Simulation summary

1. ZnInGa2 in P4/mmm: r²SCAN nearest neighbours (Zn–Ga) 2.79 Å, nearest neighbours (In–In) 3.03 Å
2. Ca3RhZn in Pmmn, No. 59: r²SCAN mean Bader charge (Ca) 1.24 e, mean Bader charge (Rh) -2.36 e, mean Bader charge (Zn) -1.36 e
3. Pb2MgReO6 in Fm-3m: r²SCAN sizes of spin moments (with spin-orbit coupling, Re) 0.45 μB, net spin moment (with spin-orbit coupling) 0.95 μB per formula unit
4. Mn4O8Sr in C2/m, No. 12: r2SCAN+U shifted to the HSE06 gap calculated onset above band gap 0.62 eV, onset of direct absorption at 10 per μm 4.44 eV, direct absorption at 589 nm 0.00 per μm, efficiency of an ideal solar cell 0.5 μm thick by direct absorption 2.3 %
5. GdInO6Te in P312, No. 149: r²SCAN magnetic moment 0.78 μB per atom
6. ZrAu2Zn8 in Immm: r²SCAN states at the Fermi level per eV per atom of its element (Zr 4d) 1.04, states at the Fermi level per eV per atom of its element (Au 5d) 0.075, states at the Fermi level per eV per atom of its element (Zn 3d) 0.007
7. AgAu6Bi in P4/mmm: r²SCAN colour CIELAB (L*) 86, colour CIELAB (a*) 2, colour CIELAB (b*) 7, colour CIELAB (C*) 7
8. TiCuAgZn in F-43m: r²SCAN volume 14.6 Å³ per atom
9. CoMn2Ti2S8 in C2/m: r²SCAN field gradient Vzz (Co) 1.68 ×10²¹ V/m², field gradient's asymmetry (Co) 0.02, quadrupole coupling size (Co) 17.1 MHz, highest NQR line (Co) 3.66 MHz, field gradient Vzz (Mn) 1.80 ×10²¹ V/m², field gradient's asymmetry (Mn) 0.25
10. Li4RuIrO6 in C2: r²SCAN largest spin moment within a sphere 1.42 μB
11. C2CaO6Pd in R-3, No. 148: r²SCAN bulk modulus 99 GPa
12. BaPt2SnZn in I-4m2, No. 119: r²SCAN states at the Fermi level 0.51 per eV per atom
13. LiBa4W2N7 in P2/c: r²SCAN electron density of states mass 2.2 m_e, effective density of conduction states at 300 K 8.3e+19 per cm³, distance to the next conduction band 0.00 eV, hole mass 7.8 m_e, hole density of states mass 5.7 m_e, effective density of valence states at 300 K 3.4e+20 per cm³
14. F5FeK2 in C2/m, No. 12: r2SCAN+U shifted to the HSE06 gap refractive index at 589 nm (at 52° from c) 1.48, refractive index at 589 nm (along b) 1.50, refractive index at 589 nm (at 24° from a) 1.50
15. BaCr2O8Pd in P-3, No. 147: r²SCAN hole mass (in the ab plane) 2.8 m_e, hole mass (along c) 4.4 m_e
16. Br8Cd2Cs3Tl in P-3m1, No. 164: r2SCAN+rVV10 mean Bader charge (Cs) 0.88 e, mean Bader charge (Tl) 0.66 e, mean Bader charge (Cd) 1.01 e, mean Bader charge (Br) -0.66 e